DFT results

- C12H7Br3O [P-1, no. 2]: r2SCAN+rVV10 effective electron mass at 19° to the [1−10] direction 1.1 m_e, electron effective mass at 9° from the normal to the ab plane 2.6 m_e, effective electron mass at 11° to the [110] direction 36 m_e
- CuZnTi(PO4)3 [R3c]: r2SCAN ab-plane effective electron mass 11 m_e, c-axis electron effective mass 16 m_e
- kermesite (Sb2OS2) [P-1, no. 2]: r2SCAN+rVV10 me* (18° from a*) 0.19 m_e, effective electron mass in the b direction 2.6 m_e, out-of-plane (⊥ ab) electron effective mass m* 26 m_e
- Sr5Sb3O [I4/mcm, no. 140]: r2SCAN+rVV10 ab-plane effective electron mass 0.74 m_e, c-axis electron effective mass 34 m_e
- C11H8FN3O [Pc, no. 7]: r2SCAN+rVV10 effective electron mass in the b direction 4.0 m_e, c-axis electron effective mass 7.5 m_e
- Ba2SrCaTe4 [P2/m]: r2SCAN+rVV10 [10−1]-direction electron mass 0.36 m_e, effective electron mass at 2° to the [101] direction 0.42 m_e, effective electron mass in the b direction 0.43 m_e
- MnBrCl2 [C2/m, no. 12]: r2SCAN+U+rVV10 electron effective mass at 21° from the normal to the ab plane 1.1 m_e, effective electron mass in the b direction 2.2 m_e, effective electron mass at 19° to the [10−1] direction 35 m_e
- C14H36Cd2Cl8N6 [P-1, no. 2]: r2SCAN+rVV10 conduction-band effective mass at 22° from the a axis 1.4 m_e, effective electron mass at 13° to the [1−11] direction 1.8 m_e, effective electron mass at 18° to the [011] direction 3.6 m_e
- Ra3Fe2AmO9 [P-3m1, no. 164]: r2SCAN+U ab-plane effective electron mass 12 m_e
- Sr2CaPbSe4 [P2/m, no. 10]: r2SCAN+rVV10 effective electron mass in the b direction 0.34 m_e, effective electron mass at 2° to the [101] direction 0.37 m_e, effective electron mass at 3° to the [10−1] direction 0.96 m_e
- AgCd3PS6 [Cc]: r2SCAN [10−1]-direction electron mass 0.38 m_e, effective electron mass in the b direction 0.46 m_e, [101]-direction electron mass 0.46 m_e
- C18H18O2S2 [P21/c, no. 14]: r2SCAN+rVV10 effective electron mass in the b direction 2.3 m_e, [10−1]-direction electron mass 14 m_e, [101]-direction electron mass 27 m_e
- PbAl2Ti2O8 [P-3, no. 147]: r2SCAN ab-plane effective electron mass 5.7 m_e, c-axis electron effective mass 6.2 m_e
- La2IBr5 [Pm]: r2SCAN+rVV10 effective electron mass at 5° to the [101] direction 23 m_e, effective electron mass at 7° to the [10−1] direction 23 m_e
- (NH4)2OsBr6 [I4/mmm, no. 139]: r2SCAN+rVV10 ab-plane effective electron mass 6.3 m_e, c-axis electron effective mass 3.2 m_e
- K3AgCo2Br8 [P-3m1, no. 164]: r2SCAN+U+rVV10 ab-plane effective electron mass 6.2 m_e
- K4(H3AsO4)(HSO4)2(SO4) [P-1]: r2SCAN effective electron mass at 8° to the [01−1] direction 0.98 m_e, conduction-band effective mass at 9° from the a axis 1.0 m_e, effective electron mass at 12° to the [1−1−1] direction 1.2 m_e
- BaCu2F6 [P21/m, no. 11]: r2SCAN effective electron mass in the b direction 11 m_e
- beta-TiBr3 [P63/mcm, no. 193]: r2SCAN+U+rVV10 ab-plane effective electron mass 16 m_e, c-axis electron effective mass 3.2 m_e
- BaGeN2 [I-42d, no. 122]: r2SCAN ab-plane effective electron mass 1.2 m_e, c-axis electron effective mass 0.79 m_e
- C10H12N6O [C2/c, no. 15]: r2SCAN+rVV10 c-axis electron effective mass 3.6 m_e
- Li6CrO5Br [I-4m2, no. 119]: r2SCAN+U ab-plane effective electron mass 6.2 m_e, c-axis electron effective mass 2.1 m_e
- RbK2Au3Sb2 [R-3m, no. 166]: r2SCAN+rVV10 ab-plane effective electron mass 0.16 m_e, c-axis electron effective mass 1.4 m_e
- MnCr2TaO8 [Cmmm, no. 65]: r2SCAN+U c-axis electron effective mass 0.91 m_e, effective electron mass in the b direction 50 m_e
- Na4Ge2S5 [P-1, no. 2]: r2SCAN conduction-band effective mass at 7° from the a axis 0.52 m_e, electron effective mass at 8° from the normal to the ab plane 0.68 m_e, conduction-band effective mass at 8° to the b direction 4.2 m_e
- Na3Ga2RhO6 [C2/m]: r2SCAN me* (4° from a*) 2.5 m_e, effective electron mass in the b direction 3.9 m_e, effective mass of electrons at an angle of 4° to the crystallographic c axis 4.7 m_e
- C26H36Br2N4O6 [P-1, no. 2]: r2SCAN+rVV10 electron effective mass along [100] 1.6 m_e, electron effective mass at 19° from the normal to the ab plane 11 m_e, conduction-band effective mass at 20° to the b direction 15 m_e
- RbMnBrCl2 [R-3m, no. 166]: r2SCAN+U+rVV10 ab-plane effective electron mass 2.7 m_e, c-axis electron effective mass 33 m_e
- Cm5Nb2O12 [C2/m, no. 12]: r2SCAN c-axis electron effective mass 0.80 m_e, effective electron mass in the b direction 10 m_e
- Li3HoEr2Se6 [C2/m, no. 12]: r2SCAN effective electron mass in the b direction 0.40 m_e, electron effective mass along [100] 0.40 m_e, out-of-plane (⊥ ab) electron effective mass m* 0.55 m_e
- Cs2KCd2Cl7 [I4/mmm, no. 139]: r2SCAN+rVV10 ab-plane effective electron mass 0.35 m_e, c-axis electron effective mass 1.7 m_e
- Cu3(PO4)2 [P-1]: r2SCAN me* (34° from a*) 13 m_e, conduction-band effective mass at 36° from the a axis 41 m_e